Computed values

crystal & symmetry & system & measured & theory & remark & CBM effective mass [m_0] \\
\hline
MnTiO2Br2 & Pmm2 & - & - & DFT-r2SCAN & doubtful: the gap is so narrow that the bands may be inverted & 0.93 \\
orthorhombic Ba₃ZrTi₂O₉ & Pmm2, no. 25 & [001] axis strained uniaxially by +2% & - & DFT-PBEsol & - & 0.71 \\
rhombohedral Pb₂HfSnO₆ & R3m, no. 160 & - & - & DFT-PBEsol & - & 0.35 \\
tetragonal ordered Hf₀.₅Zr₀.₅GeO₄ & I-4, no. 82 & -1% biaxial strain parallel to (001) & - & DFT-PBE & - & 0.81 \\
Li2GaAlO4 & C2/m & +3% biaxial strain in the (010) plane & - & DFT-PBE & - & 0.44 \\
tetragonal Ti₅SiN₈ & I-4, no. 82 & - & - & DFT-PBE & - & 1.29 \\
tetragonal YAlGa₂N₄ & I-4, no. 82 & [001] axis strained uniaxially by +1.6% & - & DFT-PBEsol & - & 0.26 \\
BiSbTe₃ & - & 2D form & - & PBE+D3 & - & 0.09 \\
GaAlO3 & R3m & +2% biaxial strain in the (0001) plane, other dimensions held & - & TPSS & - & 0.28 \\
monoclinic Y₂GaN₃ & Cm, no. 8 & - & - & TPSS & - & 0.24 \\
Sc2GaN3 & P-3m1 & - & - & DFT-PBEsol & - & 0.38 \\
β-quartz silicon(IV) oxide & - & - & SiO2 (amorphous): electron mass = 0.5 m_e (film, tunnelling effective mass, thermally grown thin oxide, Fowler-Nordheim tunnelling) & SCAN & - & 0.52 \\
trigonal AlAsO₄ (aluminum orthoarsenate) & P3₁21, no. 152 & using the AlPO₄ cell parameters & - & DFT-PBEsol & - & 0.49 \\
rhombohedral ordered Sc₀.₆Al₀.₄N & R-3m, no. 166 & +4.5% shear deformation between [1-100] and [0001] & - & DFT-PBEsol & doubtful: the gap is so narrow that the bands may be inverted & 0.33 \\
cubic CsBr (caesium bromide) & Fm-3m, no. 225 & using the CsCl cell parameters & - & LAK & doubtful & 0.54 \\
trigonal Cs₂NaBr₃ & P-3m1, no. 164 & - & - & DFT-PBEsol & - & 0.35 \\